DFT results

a-Si3N4 with 4.3 NH2/nm² and 4.3 NH/nm², HfCl4 adsorbed on a full inhibitor layer of hexafluoroacetylacetone (enol) (bound by Hhfac + NH2* → C5HO2F6* + NH3; 1.7 per nm²), A = 1.16 nm², P = 10 Pa by transition-state theory on r2SCAN+rVV10 (remark: not checked against measurements; one patch of a glass that a learned potential made; the slab has a lower form; with estimated vibrations) => log10(equilibrium coverage) of the molecularly adsorbed species at 250 °C, as a fraction of sites and with reactions neglected -5.9
the gas-phase oxidative addition Rh(CH2CHCH2)(CO) + H2O → RhH(CH2CHCH2)(OH)(CO) by CCSD(T)//ωB97X-D3(BJ) (remark: the same calculation in ωB97M-V missed its lab check on transition metals' reaction enthalpies) => enthalpy of reaction at 298 K 10.7 kJ mol⁻¹
zirconium(III) nitride (space group Fm-3m), Zn diffusion via vacancies, N-site substitutional–vacancy pair, vacancy also on the N site by DFT-r2SCAN (remark: this method missed its lab check) => extrinsic diffusion activation energy (fixed vacancy concentration) 2.96 eV
diamond-cubic germanium, Li_i center, charge +1, defect conc. 1E20 cm-3, w/o free-carrier scattering by HSE06 (partly with r2SCAN force constants) + T-matrix and Boltzmann transport (remark: the same calculation in r2SCAN missed its lab check on dopants that give free carriers) => mean inverse phonon lifetime at 0.5 THz from defect-induced force-constant changes alone 0.00094 ns⁻¹, mean inverse phonon lifetime at 1 THz from defect-induced force-constant changes alone 0.021 ns⁻¹, mean inverse phonon lifetime at 1.5 THz from defect-induced force-constant changes alone 0.17 ns⁻¹, mean inverse phonon lifetime at 2 THz from defect-induced force-constant changes alone 3.3 ns⁻¹, mean inverse phonon lifetime at 3 THz from defect-induced force-constant changes alone 20 ns⁻¹, mean inverse phonon lifetime at 4 THz from defect-induced force-constant changes alone 24 ns⁻¹
ZrVP (space group Pnma), r2SCAN cell and atomic positions, with c > a > b by DFT-HSE06 => areal ballistic conductance for transport normal to the (001) plane 0.294 ×10¹⁵ S/m², areal ballistic conductance for transport normal to the (100) plane 0.296 ×10¹⁵ S/m², areal ballistic conductance for transport normal to the (010) plane 0.269 ×10¹⁵ S/m², areal ballistic conductance for transport normal to the (110) plane 0.270 ×10¹⁵ S/m², areal ballistic conductance for transport normal to the (101) plane 0.297 ×10¹⁵ S/m², areal ballistic conductance for transport normal to the (011) plane 0.270 ×10¹⁵ S/m²
ZnInGaO4 (space group R3m), Sn on Ga's site, ordered model, charge +1, no free-carrier scattering, 1e20 defects/cm³ by PBEsol (partly with r2SCAN force constants) + T-matrix and Boltzmann transport (remark: the same calculation in r2SCAN missed its lab check on dopants that give free carriers; the defect's scattering is probably a little low; the real, disordered material conducts heat much less well) => mean inverse phonon lifetime at 0.5 THz from defect-induced force-constant changes alone 0.0032 ns⁻¹, mean inverse phonon lifetime at 1 THz from defect-induced force-constant changes alone 0.049 ns⁻¹, mean inverse phonon lifetime at 1.5 THz from defect-induced force-constant changes alone 0.26 ns⁻¹, mean inverse phonon lifetime at 2 THz from defect-induced force-constant changes alone 0.96 ns⁻¹, mean inverse phonon lifetime at 3 THz from defect-induced force-constant changes alone 15 ns⁻¹, mean inverse phonon lifetime at 4 THz from defect-induced force-constant changes alone 13 ns⁻¹
H-free a-SiO_xC_y with 9 at.% C (cell composition Si42C10O64), one N2 molecule, bottleneck of one cell, ring = 9 Si + 9 O, d(bottleneck center–nearest atom) = 2.44 Å in the unperturbed host, guest–host d_min = 2.56 Å for N···O by r2SCAN on r2SCAN+rVV10 geometries (remark: not checked against measurements; the glass is a bond-switching model; for the intact gas, which may also react with the glass) => permeation energy barrier ΔE_perm (top of the easiest pathway through the glass, with the free gas as zero) 0.56 eV, percolation barrier for diffusion through the glass, measured from the deepest site 0.63 eV
prereaction complex for the ligand exchange MoO2Cl2(g) + BH3(g) → MoH(O)2Cl(g) + BH2Cl(g), S = 0 by ωB97M-V//ωB97X-D3(BJ) (remark: not checked against measurements) => relative enthalpy at 298 K (vs. separated reactants) -72.0 kJ mol⁻¹
monoclinic hafnium(IV) oxide (space group P21/c), B_Hf center by DFT-HSE06 => nearest-neighbour B–O distance, charge state +3 1.39 Å, distance of the B atom from the lattice site, charge +3 1.26 Å, nearest-neighbour B–O distance, charge state -1 1.37 Å, distance of the B atom from the lattice site, charge -1 1.27 Å
(100) crystal plane of beta-phase ZrF4, as a surface, reaction Zr* + 4 F* + 2 Si(CH3)3(OCH3)(g) → Zr vacancy + ZrF2(OCH3)2(g) + 2 SiF(CH3)3(g) at a top Zr atom (originally bonded to 6 F), 1.54 nm² supercell by r2SCAN+rVV10 (remark: this method missed its lab check on which materials etch) => overall reaction energy, normalised to the number of atoms removed 3.19 eV
AlBrI2* → AlBrI* + I* on the Al-terminated Al3Ta(110) surface by optB88-vdW//rev-vdW-DF2 (remark: this method puts whole depositions too far uphill) => energy change of the surface reaction, each species adsorbed on its own 0.27 eV
CHOH* → COH* + H* on the Al-terminated Al3Ti(110) surface by optB88-vdW//rev-vdW-DF2 (remark: the same calculation in rev-vdW-DF2 missed its lab check) => barrier height from the adsorbed reactant to the transition state 0.55 eV
Cu2O(100) with 5.6×10¹⁴ cm⁻² bridging OH (copper native oxide model), reaction O-H* + MoF6 → O-MoF5* + HF, surface cell area 1.43 nm² by r2SCAN+rVV10 => atoms-in-molecules (AIM) charge of the reacting O atom at the transition state -1.17 e, atoms-in-molecules (AIM) charge of the reacting H atom at the transition state 0.68 e, atoms-in-molecules (AIM) charge of the reacting Mo atom at the transition state 2.83 e, atoms-in-molecules (AIM) charge of the reacting F atom at the transition state -0.74 e
amorphous Ga-Zn oxide (Ga:Zn = 5:1), Ga atom (bonded to 4 O; to 5 O without the defect; 2.30 Å from the defect) at an O vacancy (charge 0; the missing O was bonded to 3 Ga; nearest metals Ga at 1.6 Å, Ga at 1.6 Å, Ga at 2.3 Å, Ga at 3.3 Å and Ga at 3.7 Å) by DFT-r2SCAN (remark: such values missed their lab check; a learned potential made the glass) => ⁷¹Ga C_Q 25.0 MHz, asymmetry ηQ of the quadrupole coupling tensor 0.77
gaseous SiH2I, name: iodosilyl radical by B2GP-PLYP-D3(BJ)//ωB97X-D3(BJ) (remark: not checked against measurements) => VIE 8.35 eV, EA_vert 1.29 eV, adiabatic electron affinity 2.06 eV, vertical detachment energy of the anion 2.64 eV
amorphous indium gallium zinc oxide with an atomic ratio of In:Ga:Zn = 1:3:6, O atom (bonded to 1 Ga and 2 Zn; to 1 Ga and 3 Zn without the defect; 3.33 Å from the defect) at an O vacancy (charge +2; the missing O was bonded to 1 Ga and 3 Zn; nearest metals Zn at 2.0 Å, Zn at 2.5 Å, Zn at 2.7 Å, Ga at 2.8 Å and Ga at 3.1 Å) by HSE06 on r2SCAN geometries (remark: such values missed their lab check; a learned potential made the glass; includes a lasting rearrangement of the glass) => ¹⁷O QCC (C_Q) 4.72 MHz
the gas-phase dissociation GeH3(NMe2) → GeH2(NMe2) + H by r2SCAN-D4//ωB97X-D3(BJ) (remark: not checked against measurements) => bond dissociation energy D_0 3.18 eV
amorphous In-Ga-Zn oxide (In:Ga:Zn = 2:3:1), O vacancy (charge +1; the missing O was bonded to 2 In and 1 Ga; nearest metals In at 2.3 Å, In at 2.4 Å, Ga at 2.9 Å, In at 3.0 Å and Zn at 3.4 Å) by LAK on r2SCAN geometries (remark: not checked against measurements; a learned potential made the glass; it may ionize in a larger cell; this form is never the stable one in HSE06) => rms width of the whole ESR spectrum from In, Ga and H hyperfine coupling 621.6 mT, second-moment width √M2 of the full In, Ga and H ESR hyperfine envelope omitting the nucleus with the largest share of M2 32.8 mT, spin participation ratio (as a fraction of a cell of about 170 atoms) 0.035
the gas-phase dissociative ionization e⁻ + BBr2(SH) → BBr2⁺ + SH + 2 e⁻ by CCSD(T)//ωB97X-D3(BJ) (remark: not checked against measurements) => 0 K thermochemical limit for the reaction 11.55 eV
Si in place of one Co atom in the top plane of the Co/Si-terminated CoSi2(110) surface by rev-vdW-DF2 => Δz of Si from the topmost clean-surface atoms (positive outward) 0.32 Å, Si displacement from the ideal lattice site 0.32 Å, distance between Si and its nearest Si neighbour 2.54 Å, net Bader charge of Si -0.23 e, largest atomic displacement in the host lattice 0.28 Å
reaction RhOCl(g) + e⁻ → RhCl⁻(g) + O(g) by PBE0-D3(BJ)//ωB97X-D3(BJ) (remark: not checked against measurements) => 0 K thermochemical limit for the reaction 2.23 eV
amorphous indium gallium zinc oxide with an atomic ratio of In:Ga:Zn = 1:2:1, O atom (bonded to 2 In, 1 Ga and 1 Zn; 3.07 Å from the defect) at an O vacancy (charge +2; the missing O was bonded to 1 Ga and 3 Zn; nearest metals Zn at 2.2 Å, Zn at 2.4 Å, Ga at 2.7 Å, Zn at 2.9 Å and In at 3.5 Å) by DFT-r2SCAN (remark: not checked against measurements; a learned potential made the glass; without the cell's charged background, about 0.2 eV higher per unit of positive charge; with the core hole its sign may differ) => ΔEB(O 1s, initial state) with respect to the pristine-film O average -0.07 eV, O 1s BE shift (initial state only, same atom, defective minus pristine) 0.20 eV
dinickel silicide (space group Pnma), Vac_Si center by DFT-r2SCAN => relaxation volume in a 192-site supercell -6.1 Å³, vacancy-to-nearest-Ni distance 2.17 Å
diamond (carbon), Vac_C center, charge -2, spin 1, about C3v symmetry, nucleus: C with 4 C at 1.50 to 1.56 Å, 1.5 Å from the atom with the most spin, mean of 6 alike by r2SCAN on HSE06 geometries => net unpaired spin inside the atomic Voronoi polyhedron -0.001 electrons